DFT results

Formula, Case, Functional, Remark, Result
InP(110) (clean surface), "surface P atom (bonded to 3 In, and to Mo of the adsorbate; 0.4 Å below the adsorbate-free surface's top heavy atom) beside the adsorbed product of the step MoO2Cl2 → MoO2Cl* + Cl*, coverage 0.68 × 10¹⁴ cm⁻²", r2SCAN ΔSCF on r2SCAN+rVV10 geometries, "its lab check passed, but had no case like this; the product may have lower forms", phosphorus 2p3/2 ionisation energy referred to the adsorbate-free surface's vacuum level after calibration against a single measured line 133.97 eV; P 2p3/2 chemical shift referenced to the substrate's own P 2p3/2 line 0.64 eV; initial-state part of BE(P 2p3/2) − BE(substrate P 2p3/2) 0.45 eV; final-state contribution to the P 2p3/2 core-level shift relative to the substrate peak 0.19 eV
GaP (gallium phosphide), W in an interstitial position, r²SCAN, -, tungsten Bader net charge at a total defect charge of +2 0.80 e; tungsten Bader net charge at a total defect charge of +1 0.65 e; tungsten Bader net charge at a total defect charge of 0 0.48 e
reaction C2H6* → 2 CH3* on Si/Ti-terminated C54-TiSi2(131) (axes a < b < c), -, rev-vdW-DF2, -, carbon–carbon distance in the transition structure (bond being broken) 2.08 angstrom; magnitude of the TS imaginary frequency with the slab atoms held fixed 360 cm-1; net Bader charge of the adsorbate at the transition state -0.56 e; zero-point vibrational energy correction to the forward reaction barrier -0.19 eV
rock salt AlN with Zn on 25% of the cation sites and W on 8.33% of the cation sites, "stress-free, one quasi-random Al32Zn12W4N48 cell", r2SCAN+rVV10, -, volume/cation 17.83 Å³
bare Si(100) in the p(2×2) buckled-dimer reconstruction, "Si atom (bonded to H and 3 N) of intact adsorbed SiH(NMe2)3, coverage 0.85 × 10¹⁴ cm⁻²", r2SCAN on r2SCAN+rVV10 geometries, "at best metastable, as a reacted form is lower", "Bader charge on Si in the ground state 2.90 e; Bader charge on Si in the core-hole state, including the charge of the hole 2.42 e; core-hole-induced increase in the adsorbate's Bader electron count (overestimates CT) 0.30"
cubic BAs, "Na in an interstitial position, at the chemical-potential limit giving the lowest formation energy, Δμ(Na) = -1.34 eV (elemental reference)", r2SCAN with HSE06 band edges, a lower state may be missing; not checked against measurements, "formation energy (charge +1, Fermi level at VBM) 4.42 eV; formation energy with the Fermi level at midgap 5.34 eV"
gas-phase reaction MoCl4(PMe3)2 + SiH4 → MoHCl3(PMe3)2 + SiH3Cl, -, ωB97M(2)//PBE0-D3(BJ), not checked against measurements, "molar enthalpy of reaction, Δ_rH_m, at 298 K 15.2 kJ/mol"
S at the coincidence interface of Ru(0001) with Ti-terminated TiN(111), "one solute atom per 1.01 nm², matched at 16:13 surface cells, rotated by 13.9°, TiN strained by 0.3% and 0.3%", r²SCAN, "not checked against measurements; an idealized interface, with no sites tried inside the TiN; the conductor would break within itself first", "ΔE_seg^s, bulk Ru substitutional site → TiN fracture surface (negative if segregation is favored) -5.72 eV"
polar orthorhombic (Pca21) Hf0.5Zr0.5O2 with N on 1.56% of the anion sites and F on 1.56% of the anion sites, "σ = 0, Hf16Zr16O62NF SQS (one configuration), monodomain, direction 1 = longest axis, direction 3 = +P defined from the fluorite structure", LDA, not checked against measurements, 33 component of the piezoelectric stress tensor e -1.46 C/m2; 31 component of the piezoelectric stress tensor e -1.18 C/m2; 32 component of the piezoelectric stress tensor e -1.47 C/m2; 15 component of the piezoelectric stress tensor e -0.17 C/m2; 24 component of the piezoelectric stress tensor e 0.71 C/m2
amorphous SiO2 with 4.1 OH per nm², "reaction MoOF4 → MoOF3* + F* at a full inhibitor layer of (dimethylamino)trimethylsilane (bound by SiMe3(NMe2) + H* → SiC3H9* + C2H7N; 2.8 per nm²), 1.45 nm² cell", r2SCAN+rVV10, not checked against measurements; an unconfirmed saddle; one patch of a glass that a learned potential made; the slab has a lower form, "ΔE‡ relative to the separated reactants 0.43 eV; Ea from the adsorbed state 0.94 eV; ETS(inhibited) − ETS(uninhibited), each at its best site 0.68 eV"
gas-phase bond fission of BH2(OH) yielding BH(OH) + H, -, r2SCAN-D4//ωB97X-D3(BJ), not checked against measurements, "bond strength (BDE, 0 K) 4.21 eV"
gas-phase oxidative addition Rh(MeCp) + HCl → RhH(MeCp)Cl, -, ωB97X-D3(BJ), -, Hirshfeld atomic charge q(Rh) in the product 0.30 e
the gas-phase reaction InCl2(OEt) → InCl(OEt) + Cl, -, a collision-limit estimate on PBE0-D3(BJ), not checked against measurements, log10 of an upper bound on the high-pressure rate constant in s⁻¹ at 200 °C -22.2; log10 of an upper bound on the high-pressure rate constant in s⁻¹ at 300 °C -15.4; log10 of an upper bound on the high-pressure rate constant in s⁻¹ at 400 °C -10.6
"HfO2 doped with 12.5% W (cation-site basis) in the polar orthorhombic Pca2_1 phase, with 6.25% cation vacancies (cation-site basis) as charge compensation", "σ = 0, Hf26W4O64 SQS (one configuration), monodomain, direction 1 = longest axis, direction 3 = +P defined from the fluorite structure", GGA-PBEsol, not checked against measurements, second-order elastic constant C11 230 GPa; second-order elastic constant C22 310 GPa; second-order elastic constant C33 317 GPa; second-order elastic constant C23 100 GPa; second-order elastic constant C13 63 GPa; second-order elastic constant C12 96 GPa
"hexafluoroacetylacetone (enol) adsorbed on diamond(100)-(2×1), with one H on each dimer atom", "undissociated, 0.99 molecules/nm²", r2SCAN+rVV10, -, "surface distortion energy 0.00 eV; distortion energy of the adsorbate, E_dist,ads 0.02 eV; interaction energy (E_int) of the distorted fragments, adsorbate and surface -0.56 eV; non-local van der Waals contribution to the adsorption energy -0.46 eV"
SiGe (space group F-43m) doped with 3.7×10²⁰ cm⁻³ Sb occupying 1.56% of the Si sublattice, "non-SOC calculation, ordered alloy host at its undoped r2SCAN lattice constants, periodic neutral impurity array", TASK on r2SCAN geometries, not checked against measurements, Fermi level relative to the conduction band minimum 0.145 eV
gas-phase oxygen transfer Ru(chd)(CO)2 + N2O → RuO(chd)(CO)2 + N2, "chd: 1,3-cyclohexadiene", ωB97M-V//ωB97X-D3(BJ), this method missed its lab check on activation energies; a lower saddle may exist, activation enthalpy at 298 K relative to the separated reactants on the singlet surface 116.8 kJ/mol
amorphous In-Ga-Zn oxide (In:Ga:Zn = 4:2:3), "In atom (bonded to 5 O at 2.08 to 2.21 Å), defect-free, quenched sample 2", LAK on r2SCAN geometries, "such values missed their lab check, which had only other elements; a learned potential made the glass", QCC C_Q for In-115 292 MHz
"In-Ga-Zn oxide (amorphous, 5:1:3 metal atomic ratio)", "O atom (bonded to 2 In, 1 Ga and 1 Zn; 3.41 Å from the defect) at interstitial H (charge +1; as a hydroxyl; nearest metals In at 2.5 Å, In at 2.6 Å, In at 2.7 Å, In at 2.7 Å and In at 3.0 Å)", r²SCAN, "not checked against measurements; a learned potential made the glass; without the cell's charged background, about 0.2 eV higher per unit of positive charge; with the core hole its sign may differ", initial-state oxygen 1s core-electron binding energy minus its mean value in the film without defects 0.76 eV; initial-state O 1s core-level binding energy shift relative to the same atom in the defect-free structure 0.25 eV
monoclinic (P21/c) ZrO2 with Ga on 6.25% of cation sites and F on 3.12% of anion sites, "fully relaxed, single Zr30Ga2O62F2 SQS", r2SCAN+rVV10, -, lattice parameter β of the monoclinic cell 99.0 degrees; volume/cation 35.04 Å³
Cr2O3(01-12) at zero adsorbate coverage, "reaction Cr(hfac)* + Hhfac(g) → Cr(hfac)2* + H* (on O) at a top Cr atom (originally bonded to 5 O), 1.32 nm² slab cell", r2SCAN+rVV10, not checked against measurements; a state may be metastable; crowded by its periodic images, energy of reaction for ligand uptake -2.25 eV
the gas-phase reaction Rh(thd)(CO)2 → Rh(CO)2 + thd, "thd: 2,2,6,6-tetramethyl-3,5-heptanedionato", a collision-limit estimate on ωB97M(2)//PBE0-D3(BJ), not checked against measurements, log10 of an upper bound on the high-pressure rate constant in s⁻¹ at 200 °C -26.4; log10 of an upper bound on the high-pressure rate constant in s⁻¹ at 300 °C -17.8; log10 of an upper bound on the high-pressure rate constant in s⁻¹ at 400 °C -11.8
gas-phase reaction La(OEt)3 + NH3 → La(NH2)(OEt)2 + EtOH, -, PBE0-D3(BJ), not checked against measurements, "molar enthalpy of reaction, Δ_rH_m, at 298 K 86.5 kJ/mol; ΔrS(298 K, 1 bar) 26 J/(mol K)"
interstitially incorporated Na in amorphous Si4O5N2, "charge: +1, configurational average over supercells", r²SCAN, not checked against measurements; a learned potential made the glass, diffusion barrier for 10 Å of travel starting at the global-minimum site 0.90 eV